Relaxed structures from a DFT study of these cases:
- tricarbonyl(cycloheptatriene)molybdenum adsorbed on wurtzite CoO(0001) with 5.7 bridging OH per nm² (a model of cobalt's native oxide)
- the reaction Mo(cht)(CO)3 → Mo(cht)(CO)2* + CO (Mo(cht)(CO)3 = tricarbonyl(cycloheptatriene)molybdenum) on wurtzite CoO(0001) with 5.7 bridging OH per nm² (a model of cobalt's native oxide)
- the reaction O-H* + Mo(cht)(CO)3 → O-Mo(CO)3(cht·H)* (Mo(cht)(CO)3 = tricarbonyl(cycloheptatriene)molybdenum) on wurtzite CoO(0001) with 5.7 bridging OH per nm² (a model of cobalt's native oxide)
- the reaction Mo(cht)(CO)3 → C10H7MoO3* + H* (by C-H scission, and then H2O leaves to the gas, taking the surface's OH with it; Mo(cht)(CO)3 = tricarbonyl(cycloheptatriene)molybdenum) on wurtzite CoO(0001) with 5.7 bridging OH per nm² (a model of cobalt's native oxide)

They can include metastable forms and reference structures, such as a clean host or a free molecule. Learned potentials proposed many of the starting structures, and made any amorphous part.

A slab (C10Co48H24MoO59), relaxed in r2SCAN+rVV10 with the first 40 atoms held:
142
Lattice="12.7368 0 0 -6.3684 11.0304 0 0 0 30" pbc="T T F"
H 1.754 0.906 6.001
H 8.122 0.905 6.001
H 0.161 3.662 6
H 6.529 3.664 6.001
H -1.429 6.42 6.001
H 4.937 6.42 6.001
H -3.023 9.176 6.001
H 3.343 9.178 6.001
O 1.616 0.842 6.953
O 7.983 0.842 6.953
O 4.662 0.851 7.036
O 11.029 0.853 7.035
O 0.023 3.598 6.952
O 3.07 3.609 7.035
O 6.391 3.6 6.953
O 9.437 3.61 7.036
O -1.568 6.356 6.953
O 1.477 6.366 7.036
O 4.799 6.357 6.953
O 7.845 6.368 7.035
O -3.161 9.113 6.953
O -0.115 9.124 7.035
O 3.206 9.114 6.953
O 6.253 9.126 7.036
Co -0.131 1.685 7.573
Co 6.238 1.686 7.574
Co -1.722 4.443 7.574
Co 4.645 4.444 7.574
Co -3.314 7.199 7.574
Co 3.053 7.201 7.574
Co -4.906 9.958 7.574
Co 1.46 9.959 7.574
Co 3.228 1.888 7.74
Co 9.595 1.89 7.74
Co 1.635 4.645 7.739
Co 8.002 4.647 7.74
Co 0.044 7.403 7.741
Co 6.411 7.405 7.74
Co -1.55 10.16 7.74
Co 4.818 10.162 7.739
O 6.398 1.801 9.499
O -0.061 1.892 9.524
O 4.744 4.532 9.517
O -1.651 4.653 9.513
O 3.155 7.302 9.515
O -3.27 7.383 9.501
O 1.54 10.05 9.528
O -4.864 10.172 9.517
O 3.23 1.799 9.703
O 9.557 1.914 9.705
O 1.658 4.559 9.711
O 7.967 4.668 9.693
O 0.061 7.344 9.715
O 6.333 7.433 9.697
O -1.517 10.085 9.69
O 4.755 10.189 9.703
Co -3.237 9.249 10.044
Co 6.364 3.642 10.119
Co 4.748 6.378 10.139
Co -1.653 6.501 10.129
Co 3.153 9.151 10.134
Co 7.971 0.862 10.163
Co 1.526 0.98 10.181
Co -0.059 3.739 10.155
Co 4.858 0.906 10.337
Co 11.141 1.006 10.396
Co 3.236 3.627 10.418
Co 9.553 3.764 10.387
Co 1.637 6.4 10.398
Co 7.923 6.513 10.36
Co 6.341 9.278 10.388
Co 0.03 9.169 10.461
O -3.258 9.241 11.946
O 6.447 3.464 12.018
O 4.797 6.168 12.043
O -1.747 6.608 12.041
O 3.22 8.958 12.039
O 8.087 0.674 12.067
O 1.471 1.035 12.122
O -0.148 3.837 12.078
O 4.988 0.854 12.292
O 7.823 6.551 12.344
O 11.127 1.069 12.399
O 3.297 3.503 12.422
O 9.52 3.852 12.378
O 1.677 6.309 12.401
O 6.32 9.331 12.389
O 0.016 9.116 12.486
Co -4.713 10.232 12.749
Co 6.617 1.736 12.84
Co -3.302 7.515 12.772
Co 3.235 1.573 12.888
Co 9.423 1.934 12.868
Co 0.003 2.06 12.873
Co 1.591 4.403 12.89
Co 4.962 4.426 12.862
Co 7.784 4.653 12.88
Co -1.613 4.846 12.853
Co -0.037 7.202 12.878
Co 3.344 7.21 12.85
Co 6.133 7.411 12.854
Co -1.72 10.04 12.94
Co 1.758 9.957 12.91
Co 4.593 10.177 12.852
O -3.319 10.93 14.001
O 7.992 2.12 14.213
O 0.957 3.127 14.265
O 6.345 4.752 14.258
O -0.722 5.949 14.275
O 4.725 7.517 14.253
O 3.208 10.224 14.271
O -2.517 8.303 14.413
H 0.687 0.069 14.68
H -1.891 7.636 14.739
H 7.847 2.856 14.818
H 4.56 8.284 14.815
H -0.151 5.512 14.916
H 6.196 5.494 14.854
H 3.053 10.949 14.887
H 1.508 2.742 14.957
H 7.164 8.66 15.258
C -0.699 10.515 15.427
O 0.446 10.7 15.356
H 5.679 10.485 15.521
C -5.995 10.735 15.682
Mo -2.57 10.081 15.774
C -5.284 9.458 15.943
H -0.19 1.696 16.271
C 3.925 0.86 16.523
C 0.435 0.872 16.606
O 4.066 1.946 16.886
C -4.437 9.094 16.949
H -4.152 8.046 16.974
C -1.502 8.936 16.995
O -0.813 8.271 17.637
C 1.111 1.06 17.738
C -3.736 9.963 17.856
H 0.967 2.022 18.224
C 2.013 0.148 18.501
H -3.17 9.412 18.601
H 2.81 0.751 18.948
H -4.927 10.807 19.367

A slab (C9Co48H24MoO58), relaxed in r2SCAN+rVV10 with the first 40 atoms held:
140
Lattice="12.7368 0 0 -6.3684 11.0304 0 0 0 30" pbc="T T F"
H 1.754 0.906 6.001
H 8.122 0.905 6.001
H 0.161 3.662 6
H 6.529 3.664 6.001
H -1.429 6.42 6.001
H 4.937 6.42 6.001
H -3.023 9.176 6.001
H 3.343 9.178 6.001
O 1.616 0.842 6.953
O 7.983 0.842 6.953
O 4.662 0.851 7.036
O 11.029 0.853 7.035
O 0.023 3.598 6.952
O 3.07 3.609 7.035
O 6.391 3.6 6.953
O 9.437 3.61 7.036
O -1.568 6.356 6.953
O 1.477 6.366 7.036
O 4.799 6.357 6.953
O 7.845 6.368 7.035
O -3.161 9.113 6.953
O -0.115 9.124 7.035
O 3.206 9.114 6.953
O 6.253 9.126 7.036
Co -0.131 1.685 7.573
Co 6.238 1.686 7.574
Co -1.722 4.443 7.574
Co 4.645 4.444 7.574
Co -3.314 7.199 7.574
Co 3.053 7.201 7.574
Co -4.906 9.958 7.574
Co 1.46 9.959 7.574
Co 3.228 1.888 7.74
Co 9.595 1.89 7.74
Co 1.635 4.645 7.739
Co 8.002 4.647 7.74
Co 0.044 7.403 7.741
Co 6.411 7.405 7.74
Co -1.55 10.16 7.74
Co 4.818 10.162 7.739
O 6.36 1.779 9.495
O -0.1 1.89 9.518
O 4.69 4.553 9.511
O -1.702 4.656 9.541
O 3.19 7.334 9.494
O 1.576 10.035 9.511
O -4.769 10.102 9.549
O -3.212 7.365 9.578
O 3.175 1.826 9.68
O 9.536 1.857 9.679
O 1.595 4.537 9.683
O 7.872 4.666 9.667
O 0.002 7.288 9.716
O 6.348 7.445 9.691
O -1.584 10.042 9.709
O 4.818 10.19 9.707
Co 7.941 0.849 10.149
Co 1.496 0.944 10.128
Co 6.285 3.624 10.114
Co 4.766 6.391 10.14
Co 3.207 9.172 10.131
Co -0.098 3.722 10.167
Co 4.785 0.895 10.282
Co 9.455 3.714 10.272
Co -1.657 6.448 10.305
Co 1.656 6.391 10.284
Co 7.918 6.504 10.345
Co 0.035 9.15 10.345
Co -3.227 9.185 10.333
Co 11.12 0.999 10.429
Co 3.178 3.651 10.412
Co 6.396 9.278 10.425
O 7.982 0.66 12.042
O 1.347 1 12.034
O 6.287 3.418 12.002
O 4.897 6.196 12.034
O 3.316 9 12.034
O -0.221 3.884 12.088
O 4.763 0.887 12.218
O 9.257 3.681 12.211
O 1.883 6.305 12.224
O 7.847 6.513 12.323
O 0.147 9.092 12.336
O -3.189 9.17 12.323
O 11.038 1.087 12.415
O 3.175 3.597 12.393
O -1.542 6.558 12.368
O 6.381 9.339 12.425
Co -1.875 4.618 12.633
Co 3.064 1.697 12.834
Co 6.441 1.667 12.773
Co -0.071 2.067 12.848
Co 7.645 4.593 12.839
Co 0.283 7.243 12.773
Co 3.453 7.252 12.823
Co 4.86 4.451 12.861
Co -3.252 7.347 12.888
Co 6.207 7.425 12.903
Co 1.816 9.968 12.859
Co -1.473 10.071 12.912
Co 4.657 10.21 12.883
Co -4.722 10.316 12.921
Co 9.27 1.828 13.045
Co 1.496 4.506 13.041
O 2.575 0.414 14.236
O 0.947 2.99 14.245
O 7.684 1.868 14.28
O 6.272 4.684 14.251
O 0.326 5.966 14.332
O 4.767 7.531 14.266
O 3.196 10.277 14.261
C -2.253 4.223 14.587
H 3.382 0.058 14.678
H 1.544 2.421 14.748
H 6.235 5.441 14.848
Mo -1.76 6.062 14.787
H 4.641 8.292 14.844
O -1.356 10.447 14.769
H 7.546 2.623 14.864
O 10.224 3.081 14.853
H 3.072 10.972 14.917
H 5.629 0.129 14.978
C -3.646 6.577 15.019
H 0.9 6.171 15.083
O 8.009 6.895 15.358
H -0.004 8.87 15.76
H -2.319 8.915 16.079
C -0.423 8.107 16.412
C -1.763 8.148 16.607
H -1.1 4.185 16.825
C -1.126 5.266 16.906
H 9.479 5.224 17.139
C -2.386 5.864 17.061
C 0.468 7.18 17.085
C 0.134 5.887 17.296
H 1.468 7.522 17.331
C -2.459 7.266 17.605
H 0.884 5.213 17.702
H -3.495 7.576 17.731
H -1.957 7.317 18.581

A slab (C9Co48H24MoO58), relaxed in r2SCAN+rVV10 with the first 40 atoms held:
140
Lattice="12.7368 0 0 -6.3684 11.0304 0 0 0 30" pbc="T T F"
H 1.754 0.906 6.001
H 8.122 0.905 6.001
H 0.161 3.662 6
H 6.529 3.664 6.001
H -1.429 6.42 6.001
H 4.937 6.42 6.001
H -3.023 9.176 6.001
H 3.343 9.178 6.001
O 1.616 0.842 6.953
O 7.983 0.842 6.953
O 4.662 0.851 7.036
O 11.029 0.853 7.035
O 0.023 3.598 6.952
O 3.07 3.609 7.035
O 6.391 3.6 6.953
O 9.437 3.61 7.036
O -1.568 6.356 6.953
O 1.477 6.366 7.036
O 4.799 6.357 6.953
O 7.845 6.368 7.035
O -3.161 9.113 6.953
O -0.115 9.124 7.035
O 3.206 9.114 6.953
O 6.253 9.126 7.036
Co -0.131 1.685 7.573
Co 6.238 1.686 7.574
Co -1.722 4.443 7.574
Co 4.645 4.444 7.574
Co -3.314 7.199 7.574
Co 3.053 7.201 7.574
Co -4.906 9.958 7.574
Co 1.46 9.959 7.574
Co 3.228 1.888 7.74
Co 9.595 1.89 7.74
Co 1.635 4.645 7.739
Co 8.002 4.647 7.74
Co 0.044 7.403 7.741
Co 6.411 7.405 7.74
Co -1.55 10.16 7.74
Co 4.818 10.162 7.739
O 6.366 1.796 9.503
O -0.076 1.87 9.52
O -1.696 4.63 9.527
O 4.717 4.567 9.513
O 3.127 7.31 9.53
O 1.612 10.072 9.485
O -3.235 7.402 9.56
O -4.778 10.097 9.552
O 3.192 1.823 9.688
O 9.542 1.864 9.687
O 1.617 4.552 9.703
O 7.897 4.681 9.676
O 0.013 7.243 9.688
O 6.344 7.427 9.693
O -1.6 10.086 9.689
O 4.772 10.157 9.707
Co 1.52 0.93 10.136
Co 6.31 3.639 10.124
Co -0.087 3.714 10.13
Co 4.739 6.412 10.147
Co 7.942 0.856 10.169
Co -1.678 6.453 10.234
Co 0.043 9.145 10.197
Co 3.165 9.149 10.209
Co 4.807 0.914 10.319
Co 9.468 3.719 10.294
Co -3.215 9.208 10.337
Co 11.126 0.971 10.394
Co 3.21 3.651 10.392
Co 1.621 6.382 10.404
Co 7.927 6.521 10.369
Co 6.37 9.267 10.4
O 6.36 3.471 12.025
O 4.86 6.254 12.049
O 7.995 0.641 12.061
O 1.436 0.989 12.056
O -0.156 3.822 12.067
O 0.138 9.027 12.1
O 3.185 9.001 12.112
O -1.664 6.419 12.207
O 4.842 0.923 12.275
O 9.31 3.708 12.258
O -3.069 9.232 12.327
O 11.077 1.071 12.385
O 3.267 3.589 12.388
O 1.688 6.281 12.42
O 7.923 6.57 12.352
O 6.352 9.365 12.379
Co -1.772 4.57 12.686
Co 6.538 1.727 12.815
Co -0.022 2.012 12.83
Co 7.706 4.668 12.837
Co 0.042 7.24 12.822
Co -1.33 10.078 12.845
Co 3.14 1.685 12.851
Co 9.315 1.827 12.882
Co 1.549 4.397 12.919
Co 4.923 4.504 12.853
Co 3.364 7.24 12.859
Co 4.612 10.181 12.88
Co -4.714 10.273 12.906
Co -3.155 7.414 12.958
Co 6.223 7.451 12.952
Co 1.663 9.955 13.042
O 0.962 3.024 14.216
O 2.621 0.369 14.259
O 7.871 2.006 14.286
O 6.32 4.797 14.26
O 4.731 7.54 14.273
O 3.259 10.328 14.304
O 0.019 10.382 14.311
O -0.633 7.811 14.573
O -2.299 4.402 14.748
O 7.735 8.33 14.694
H 6.519 0.158 14.825
H 1.541 2.545 14.818
H 7.774 2.826 14.785
H 6.198 5.562 14.833
H 4.596 8.303 14.847
H -0.299 8.714 14.758
H -3.075 10.974 14.802
H 9.562 0.051 14.901
C -3.908 7.874 14.86
C -2.349 5.528 15.137
Mo -2.27 7.297 15.796
H -2.28 10.562 16.675
H -0.249 9.436 16.845
C -2.316 9.567 17.107
H 7.779 7.456 17.155
C -1.119 8.916 17.236
H -4.421 9.724 17.292
C -3.916 7.663 17.372
H 0.2 7.296 17.669
C -0.846 7.576 17.669
C -3.617 9.113 17.704
H 9.078 5.592 17.843
C -3.165 6.555 17.784
C -1.752 6.537 17.935
H -1.308 5.573 18.16
H -3.621 9.272 18.791

A slab (C10Co48H24MoO59), relaxed in r2SCAN+rVV10 with the first 40 atoms held:
142
Lattice="12.7368 0 0 -6.3684 11.0304 0 0 0 30" pbc="T T F"
H 1.754 0.906 6.001
H 8.122 0.905 6.001
H 0.161 3.662 6
H 6.529 3.664 6.001
H -1.429 6.42 6.001
H 4.937 6.42 6.001
H -3.023 9.176 6.001
H 3.343 9.178 6.001
O 1.616 0.842 6.953
O 7.983 0.842 6.953
O 4.662 0.851 7.036
O 11.029 0.853 7.035
O 0.023 3.598 6.952
O 3.07 3.609 7.035
O 6.391 3.6 6.953
O 9.437 3.61 7.036
O -1.568 6.356 6.953
O 1.477 6.366 7.036
O 4.799 6.357 6.953
O 7.845 6.368 7.035
O -3.161 9.113 6.953
O -0.115 9.124 7.035
O 3.206 9.114 6.953
O 6.253 9.126 7.036
Co -0.131 1.685 7.573
Co 6.238 1.686 7.574
Co -1.722 4.443 7.574
Co 4.645 4.444 7.574
Co -3.314 7.199 7.574
Co 3.053 7.201 7.574
Co -4.906 9.958 7.574
Co 1.46 9.959 7.574
Co 3.228 1.888 7.74
Co 9.595 1.89 7.74
Co 1.635 4.645 7.739
Co 8.002 4.647 7.74
Co 0.044 7.403 7.741
Co 6.411 7.405 7.74
Co -1.55 10.16 7.74
Co 4.818 10.162 7.739
O -0.054 1.845 9.523
O 6.319 1.793 9.512
O -1.633 4.562 9.534
O 4.778 4.583 9.502
O 3.129 7.323 9.538
O -3.243 7.359 9.519
O 1.558 10.032 9.519
O -4.81 10.159 9.513
O 3.219 1.843 9.694
O 9.476 1.902 9.681
O 1.608 4.595 9.703
O 7.971 4.657 9.708
O 0.02 7.322 9.697
O 6.37 7.399 9.7
O -1.562 10.123 9.692
O 4.776 10.138 9.693
Co 7.896 0.849 10.14
Co 6.356 3.633 10.129
Co -1.645 6.422 10.135
Co 4.741 6.412 10.135
Co -3.218 9.215 10.129
Co 1.56 0.966 10.18
Co -0.029 3.677 10.21
Co 3.154 9.158 10.189
Co 11.081 0.982 10.272
Co 6.392 9.254 10.336
Co 4.787 0.922 10.426
Co 3.224 3.693 10.359
Co 9.54 3.727 10.408
Co 1.594 6.419 10.431
Co 7.954 6.495 10.399
Co -0.004 9.165 10.384
O 7.95 0.612 12.038
O 6.434 3.435 12.037
O -3.261 9.161 12.045
O 1.541 0.972 12.116
O 4.787 6.283 12.067
O -1.721 6.36 12.053
O 3.32 9.11 12.13
O 10.95 1.046 12.236
O -0.014 3.63 12.152
O 3.309 3.717 12.285
O -0.065 9.099 12.335
O 6.391 9.29 12.329
O 4.776 0.889 12.391
O 9.483 3.733 12.414
O 1.59 6.409 12.419
O 7.859 6.543 12.41
Co 6.485 1.664 12.83
Co -0.055 1.836 12.751
Co 4.97 4.492 12.808
Co -1.56 4.611 12.803
Co 3.264 7.272 12.764
Co -3.176 7.403 12.78
Co 6.152 7.427 12.85
Co 1.641 9.865 12.804
Co -4.691 10.21 12.807
Co 4.759 10.234 12.808
Co 9.279 1.817 12.879
Co 7.792 4.62 12.862
Co -0.172 7.243 13.047
Co 3.09 1.853 13.075
Co 1.566 4.485 13.09
Co -1.733 10.039 13.054
O -0.234 5.411 14.113
O -1.812 8.154 14.109
O -3.344 10.929 14.132
O 6.367 4.741 14.246
O 7.865 1.849 14.276
O 2.009 2.997 14.335
O 4.562 7.785 14.288
O -0.226 0.955 14.612
O 2.225 9.871 14.679
C 11.752 0.012 14.769
H 1.371 2.594 14.934
H 7.768 2.586 14.889
H 6.342 5.471 14.873
H 4.568 7.091 14.966
H 1.874 10.704 15.024
H -0.398 5.425 15.06
H -1.95 8.147 15.059
H -3.513 10.883 15.077
H 3.961 4.561 15.511
Mo 4.272 9.709 15.475
H 1.657 7.459 15.552
H 1.677 5.059 16.01
C 3.778 5.241 16.339
C 2.256 7.097 16.385
C 5.962 9.289 16.358
C 2.362 5.627 16.639
C 10.316 0.196 16.651
O 7.001 9.067 16.827
H 5.78 5.212 16.958
C 4.802 5.659 17.12
H 2.571 9.04 17.1
C 2.878 7.993 17.189
O 10.171 1.131 17.321
H 2.144 5.423 17.695
C 4.706 6.626 18.174
C 3.84 7.679 18.208
H 5.491 6.607 18.923
H 3.988 8.424 18.982

A slab (Co48H16O56), relaxed in r2SCAN+rVV10 with the first 40 atoms held:
120
Lattice="12.7368 0 0 -6.3684 11.0304 0 0 0 30" pbc="T T F"
H 1.754 0.906 6.001
H 8.122 0.905 6.001
H 0.161 3.662 6
H 6.529 3.664 6.001
H -1.429 6.42 6.001
H 4.937 6.42 6.001
H -3.023 9.176 6.001
H 3.343 9.178 6.001
O 1.616 0.842 6.953
O 7.983 0.842 6.953
O 4.662 0.851 7.036
O 11.029 0.853 7.035
O 0.023 3.598 6.952
O 3.07 3.609 7.035
O 6.391 3.6 6.953
O 9.437 3.61 7.036
O -1.568 6.356 6.953
O 1.477 6.366 7.036
O 4.799 6.357 6.953
O 7.845 6.368 7.035
O -3.161 9.113 6.953
O -0.115 9.124 7.035
O 3.206 9.114 6.953
O 6.253 9.126 7.036
Co -0.131 1.685 7.573
Co 6.238 1.686 7.574
Co -1.722 4.443 7.574
Co 4.645 4.444 7.574
Co -3.314 7.199 7.574
Co 3.053 7.201 7.574
Co -4.906 9.958 7.574
Co 1.46 9.959 7.574
Co 3.228 1.888 7.74
Co 9.595 1.89 7.74
Co 1.635 4.645 7.739
Co 8.002 4.647 7.74
Co 0.044 7.403 7.741
Co 6.411 7.405 7.74
Co -1.55 10.16 7.74
Co 4.818 10.162 7.739
O -0.072 1.829 9.529
O 6.326 1.801 9.51
O -1.633 4.588 9.523
O 4.77 4.579 9.505
O 3.145 7.297 9.52
O -3.229 7.368 9.516
O -4.823 10.139 9.515
O 1.549 10.062 9.507
O 3.222 1.845 9.697
O 9.555 1.885 9.705
O 1.62 4.592 9.702
O 7.98 4.655 9.705
O 0.045 7.347 9.704
O 6.378 7.419 9.704
O -1.553 10.123 9.7
O 4.765 10.156 9.696
Co 1.563 0.949 10.143
Co 7.925 0.877 10.11
Co 6.356 3.644 10.121
Co -1.622 6.446 10.127
Co 4.758 6.41 10.145
Co -3.216 9.221 10.131
Co 3.15 9.15 10.126
Co -0.03 3.682 10.154
Co 4.795 0.927 10.421
Co 11.115 0.948 10.404
Co 3.227 3.692 10.384
Co 9.554 3.727 10.393
Co 1.615 6.42 10.432
Co 7.962 6.501 10.381
Co 0.017 9.186 10.41
Co 6.362 9.272 10.378
O 7.956 0.694 12.012
O 6.425 3.463 12.027
O -1.678 6.387 12.045
O 3.171 8.989 12.025
O 1.545 0.963 12.087
O -0.034 3.632 12.103
O 4.844 6.279 12.071
O -3.265 9.182 12.051
O 3.29 3.703 12.32
O 4.788 0.903 12.391
O 11.023 0.921 12.427
O 9.501 3.743 12.398
O 1.601 6.379 12.417
O 7.908 6.534 12.391
O -0.011 9.144 12.376
O 6.333 9.351 12.358
Co -0.061 1.815 12.574
Co 6.488 1.704 12.831
Co 4.962 4.499 12.829
Co -1.552 4.63 12.783
Co 3.284 7.233 12.763
Co -3.144 7.416 12.765
Co 6.231 7.45 12.826
Co 1.672 9.977 12.827
Co -4.73 10.207 12.779
Co 9.317 1.83 12.883
Co 7.795 4.62 12.86
Co -0.129 7.261 13.042
Co -1.715 10.051 13.041
Co 3.092 1.835 13.066
Co 1.527 4.477 13.085
Co 4.545 10.016 13.075
O -0.225 5.409 14.1
O 4.706 7.986 14.07
O -1.789 8.17 14.101
O -3.36 10.934 14.111
O 7.874 1.98 14.26
O 1.825 2.883 14.254
O 6.37 4.739 14.257
O 2.966 10.335 14.284
H 9.136 0.107 14.781
H 7.735 2.759 14.81
H 1.227 2.547 14.927
H 6.307 5.483 14.864
H 4.58 8.131 15.01
H -0.322 5.397 15.055
H -1.912 8.15 15.052
H -3.467 10.928 15.065

A slab (C10Co48H24MoO59), relaxed in r2SCAN+rVV10 with the first 40 atoms held:
142
Lattice="12.7368 0 0 -6.3684 11.0304 0 0 0 30" pbc="T T F"
H 1.754 0.906 6.001
H 8.122 0.905 6.001
H 0.161 3.662 6
H 6.529 3.664 6.001
H -1.429 6.42 6.001
H 4.937 6.42 6.001
H -3.023 9.176 6.001
H 3.343 9.178 6.001
O 1.616 0.842 6.953
O 7.983 0.842 6.953
O 4.662 0.851 7.036
O 11.029 0.853 7.035
O 0.023 3.598 6.952
O 3.07 3.609 7.035
O 6.391 3.6 6.953
O 9.437 3.61 7.036
O -1.568 6.356 6.953
O 1.477 6.366 7.036
O 4.799 6.357 6.953
O 7.845 6.368 7.035
O -3.161 9.113 6.953
O -0.115 9.124 7.035
O 3.206 9.114 6.953
O 6.253 9.126 7.036
Co -0.131 1.685 7.573
Co 6.238 1.686 7.574
Co -1.722 4.443 7.574
Co 4.645 4.444 7.574
Co -3.314 7.199 7.574
Co 3.053 7.201 7.574
Co -4.906 9.958 7.574
Co 1.46 9.959 7.574
Co 3.228 1.888 7.74
Co 9.595 1.89 7.74
Co 1.635 4.645 7.739
Co 8.002 4.647 7.74
Co 0.044 7.403 7.741
Co 6.411 7.405 7.74
Co -1.55 10.16 7.74
Co 4.818 10.162 7.739
O 6.335 1.775 9.51
O -0.081 1.897 9.526
O -1.683 4.642 9.526
O 4.722 4.565 9.52
O 3.201 7.288 9.516
O -3.226 7.373 9.544
O 1.581 10.069 9.504
O -4.843 10.152 9.511
O 3.206 1.793 9.702
O 9.534 1.9 9.683
O 1.62 4.529 9.7
O 7.906 4.685 9.686
O 0.061 7.296 9.714
O 6.395 7.423 9.694
O -1.579 10.06 9.696
O 4.731 10.195 9.685
Co 7.945 0.881 10.15
Co 6.322 3.63 10.116
Co 3.163 9.134 10.147
Co 1.501 0.958 10.172
Co -0.093 3.729 10.189
Co 4.808 6.399 10.184
Co -1.643 6.462 10.211
Co -3.276 9.222 10.175
Co 9.484 3.744 10.339
Co 0.045 9.168 10.321
Co 6.33 9.279 10.325
Co 4.806 0.878 10.362
Co 11.113 1.007 10.394
Co 3.217 3.629 10.39
Co 1.673 6.371 10.356
Co 7.955 6.511 10.423
O 8.036 0.715 12.044
O 6.373 3.424 12.007
O 1.394 0.921 12.087
O -0.191 3.875 12.121
O 5.062 6.277 12.079
O 3.21 8.934 12.053
O -3.376 9.257 12.102
O -1.575 6.55 12.169
O 9.384 3.782 12.29
O 1.852 6.244 12.344
O 0.111 9.137 12.301
O 6.217 9.389 12.27
O 4.842 0.778 12.352
O 11.071 1.073 12.373
O 3.301 3.515 12.385
O 7.998 6.554 12.423
Co 0.21 7.24 12.73
Co 3.105 1.594 12.847
Co 6.509 1.686 12.826
Co 4.945 4.492 12.826
Co -1.758 4.739 12.834
Co 3.51 7.2 12.818
Co -1.633 9.922 12.813
Co 1.764 10.007 12.844
Co 4.545 10.213 12.835
Co -0.037 2.023 12.857
Co 1.585 4.375 12.899
Co 7.729 4.627 12.874
Co -3.111 7.489 12.934
Co 9.356 1.895 13.033
Co -4.867 10.163 13.002
Co 6.409 7.546 13.085
O 2.512 0.276 14.248
O 1.02 3.014 14.212
O 6.312 4.661 14.244
O 7.794 1.957 14.285
O 4.841 7.558 14.266
O -2.098 8.63 14.256
O 3.143 10.284 14.252
C 7.528 8.696 14.449
O -0.005 6.763 14.625
O 10.612 2.8 14.718
H -1.29 8.297 14.673
H 1.609 2.519 14.792
C -1.988 4.001 14.764
H 7.633 2.708 14.868
H 6.283 5.328 14.938
H 4.685 8.27 14.897
H -3.288 10.847 14.876
H 3.035 11.018 14.868
H 0.758 6.785 15.215
Mo -1.74 5.776 15.356
O 7.605 8.746 15.599
C 9.119 5.731 15.831
O 8.019 5.761 16.209
H -0.318 3.775 16.748
H -0.533 8.779 16.94
C -0.609 4.783 17.026
C -1.965 4.972 17.445
C 0.499 5.635 17.442
C -0.697 7.794 17.373
H -2.781 8.082 17.397
H 10.153 4.085 17.536
H 1.456 5.129 17.547
C 0.48 6.978 17.619
C -1.962 7.418 17.656
H 1.408 7.489 17.853
C -2.275 6.13 18.368
H -3.326 6.109 18.654
H -1.67 6.051 19.281
